When an In atom (bonded to 6 O; 3.72 Å from the defect) at an O vacancy holding one H (charge +1; as H on metal; the missing O was bonded to 2 In and 1 Ga; nearest metals Ga at 1.9 Å, In at 2.1 Å, In at 2.7 Å, In at 3.3 Å and In at 3.5 Å) in amorphous indium-gallium oxide (2:1 In:Ga) is calculated with HSE06 on r²SCAN geometries (remark: such values missed their lab check, which had only other elements; a learned potential made the glass), the C_Q(¹¹⁵In) is 429 MHz.

When an In atom (with a share of the trapped electrons; neighbours O at 2.15, 2.24, 2.29 and 2.29 Å; nearest metal In at 2.88 Å; 2.81 Å from the defect) at interstitial H (charge -1; as a hydroxyl; nearest metals In at 2.5 Å, Ga at 2.7 Å, In at 2.8 Å, In at 2.8 Å and In at 3.1 Å) in amorphous indium-gallium oxide (3:1 In:Ga) is calculated with r2SCAN meta-GGA (remark: such values missed their lab check, which had only other elements; a learned potential made the glass; metals trap two of the electrons, and in HSE06 such forms are almost never as stable as charge +1), the C_Q(¹¹⁵In) is -341 MHz and the quadrupolar asymmetry parameter η_Q is 0.56.

When an In atom (with a share of the trapped electrons; neighbours O at 2.08, 2.08 and 2.15 Å; nearest metal In at 2.97 Å; 2.36 Å from the defect) at an O vacancy holding one H (charge -1; as H on metal; the missing O was bonded to 4 In; nearest metals In at 1.7 Å, In at 2.4 Å, In at 2.4 Å, In at 2.8 Å and Zn at 3.4 Å) in amorphous In-Zn oxide (In:Zn = 5:1) is calculated with HSE06 on r²SCAN geometries (remark: such values missed their lab check, which had only other elements; a learned potential made the glass; metals trap two of the electrons, and in HSE06 such forms are almost never as stable as charge +1), the C_Q(¹¹⁵In) is 175 MHz and the quadrupolar asymmetry parameter η_Q is 0.52.

We ran LAK on r²SCAN geometries on an In atom (bonded to 6 O; 3.83 Å from the defect) at an O vacancy (charge +2; the missing O was bonded to 3 In and 2 Zn; nearest metals In at 2.3 Å, Zn at 2.5 Å, In at 2.5 Å, Zn at 2.5 Å and In at 2.6 Å) in a-InGaZnO (In:Ga:Zn = 4:1:1) (remark: such values missed their lab check, which had only other elements; a learned potential made the glass; includes a lasting rearrangement of the glass; the sign means little, as η is near 1) and found that its C_Q(¹¹⁵In) is 151 MHz.